rev-vdW-DF2 run on CH3CH2C(O)CCHC on Mo(110) finished: q_Bader(ads) = -2.09 e, ΔΦ_ads at an area of 1.12 nm² per adsorbate = -0.49 eV, highest adsorbate normal-mode frequency (harmonic approximation) = 3019 cm-1
rev-vdW-DF2 run on N adatom on Ir(111) precovered with 5.8 CH per nm², 1.03 nm² cell finished: q_Bader(ads) = -0.74 e, adsorption-induced work function change = 0.04 eV, highest adsorbate normal-mode frequency (harmonic approximation) = 561 cm-1
r2SCAN+rVV10 run on hydroxylated α-Al2O3(0001) (15.3 bridging OH per nm²) with adsorbed ClF, coverage 0.73 per nm², intact finished: total Bader charge summed over the adsorbate atoms, net of nuclear charge = -0.22 e, adsorbate-induced shift of the vacuum level = 0.88 eV
rev-vdW-DF2 run on CH2CHCC adsorbate on the Al/Ir-terminated IrAl(110) facet finished: q_Bader(ads) = -1.16 e, ΔΦ_ads at an area of 1.02 nm² per adsorbate = -0.49 eV, highest adsorbate normal-mode frequency (harmonic approximation) = 3035 cm-1
rev-vdW-DF2 run on adsorbed CH2C(O)CHC(CH)O on Ru(0001) with preadsorbed O at 3.9 atoms/nm², 1.02 nm² cell finished: q_Bader(ads) = -1.12 e, adsorption-induced work function change = -0.21 eV, highest adsorbate normal-mode frequency (harmonic approximation) = 3106 cm-1
r2SCAN+rVV10 run on MoO2Cl2 on 1 ML fcc-site H preadsorbed on Co(0001), coverage 1.19 per nm², intact finished: total Bader charge summed over the adsorbate atoms, net of nuclear charge = -0.06 e, work function change upon adsorption = 0.27 eV, absolute value of the Hirshfeld magnetic moment on the adsorbate = 0.00 μ_B
rev-vdW-DF2 run on Si(CH3)(N(C(CH3)(NCH3))(CH3)) adsorbed on Cu(111) finished: q_Bader(ads) = 0.15 e, ΔΦ_ads at an area of 0.9 nm² per adsorbate = -1.57 eV, highest adsorbate normal-mode frequency (harmonic approximation) = 3071 cm-1
r2SCAN+rVV10 run on HCOOH adsorbed on α-cristobalite SiO2(101) with 4.9 F per nm², coverage 0.61 per nm², intact finished: total Bader charge summed over the adsorbate atoms, net of nuclear charge = 0.01 e, adsorbate-induced shift of the vacuum level = -0.22 eV
rev-vdW-DF2 run on CH3NH adsorbed on Al-terminated θ-CuAl2(001) finished: q_Bader(ads) = -0.91 e, ΔΦ_ads at an area of 1.46 nm² per adsorbate = -0.37 eV, highest adsorbate normal-mode frequency (harmonic approximation) = 3266 cm-1
rev-vdW-DF2 run on adsorbed C2H4 on Rh(111) with preadsorbed C at 4.0 atoms/nm², 1.01 nm² cell finished: q_Bader(ads) = 0.03 e, adsorption-induced work function change = -0.53 eV, highest adsorbate normal-mode frequency (harmonic approximation) = 3105 cm-1
r2SCAN+rVV10 run on aniline adsorbed on Si(100)-(2×1), with one OH and one H on each dimer, and every OH on the same side of the row, coverage 0.85 per nm², intact finished: total Bader charge summed over the adsorbate atoms, net of nuclear charge = 0.05 e, adsorbate-induced shift of the vacuum level = -0.24 eV
r2SCAN+rVV10 run on NH3 adsorbate on the (110) face of fluorinated rutile TiO2, 5.2 terminal F/nm² and 5.2 bridging F/nm², coverage 0.87 per nm², intact (remark: the surface is metastable, as it has a lower form) finished: total Bader charge summed over the adsorbate atoms, net of nuclear charge = 0.23 e, adsorbate-induced shift of the vacuum level = -0.90 eV
r2SCAN+rVV10 run on benzotriazole adsorbed on W(110), with half a layer of O in threefold hollows (2×1), coverage 0.88 per nm², intact finished: total Bader charge summed over the adsorbate atoms, net of nuclear charge = -0.33 e, work function change upon adsorption = -1.30 eV
r2SCAN+rVV10 run on Pt(MeCp)Me3 adsorbed on fluorinated monoclinic HfO2(-111), with 18.3 F per nm², coverage 0.76 per nm², intact (remark: the surface is metastable, as it has a lower form; a bond of the surface opens) finished: total Bader charge summed over the adsorbate atoms, net of nuclear charge = 0.11 e, adsorbate-induced shift of the vacuum level = -0.48 eV
r2SCAN+rVV10 run on B2H6 on an isolated monolayer of MoS2, coverage 0.72 per nm², intact finished: total Bader charge summed over the adsorbate atoms, net of nuclear charge = -0.01 e, adsorbate-induced shift of the vacuum level = -0.01 eV
rev-vdW-DF2 run on CH3CH(CH3)NCCHNC(CH)CH3 adsorbate on the Al/Co-terminated CoAl(110) facet (remark: the program warned about an electronic state) finished: q_Bader(ads) = -2.22 e, ΔΦ_ads at an area of 1.6 nm² per adsorbate = -0.84 eV, highest adsorbate normal-mode frequency (harmonic approximation) = 3071 cm-1
rev-vdW-DF2 run on Pt adsorbed atomically on PtSi(011) with Si termination (axes b < a < c) finished: q_Bader(ads) = -0.84 e, ΔΦ_ads at an area of 1.58 nm² per adsorbate = -0.03 eV, highest adsorbate normal-mode frequency (harmonic approximation) = 137 cm-1
rev-vdW-DF2 run on Ti(HCl)CpN adsorbed on N/Ti-terminated TiN(100) (remark: some starts fell apart, so it may be short-lived) finished: q_Bader(ads) = -0.14 e, ΔΦ_ads at an area of 1.07 nm² per adsorbate = 0.16 eV, highest adsorbate normal-mode frequency (harmonic approximation) = 3153 cm-1
rev-vdW-DF2 run on CH2CC adsorbate on the Al/Ni-terminated NiAl(110) facet finished: q_Bader(ads) = -1.52 e, ΔΦ_ads at an area of 0.94 nm² per adsorbate = -0.28 eV, highest adsorbate normal-mode frequency (harmonic approximation) = 3102 cm-1
r2SCAN+rVV10 run on HCl on Ge(100)(2×1) with a single SH and a single H on each dimer, the SH groups aligned on one side of the row, coverage 0.78 per nm², intact finished: total Bader charge summed over the adsorbate atoms, net of nuclear charge = -0.07 e, adsorbate-induced shift of the vacuum level = 0.16 eV
r2SCAN+rVV10 run on trimethyl(pyrrolidino)silane adsorbed on β-Si3N4(0001) with 6.0 NH2 and 6.0 NH per nm², coverage 0.67 per nm², intact finished: total Bader charge summed over the adsorbate atoms, net of nuclear charge = 0.01 e, adsorbate-induced shift of the vacuum level = -0.03 eV
rev-vdW-DF2 run on Ta(CH3C(CH2)(CH3)N)(N(CH3)2)3 adsorbed on Al-terminated Al3Ta(110) (remark: some starts fell apart, so it may be short-lived) finished: q_Bader(ads) = -2.07 e, ΔΦ_ads at an area of 1.86 nm² per adsorbate = -0.55 eV, highest adsorbate normal-mode frequency (harmonic approximation) = 3043 cm-1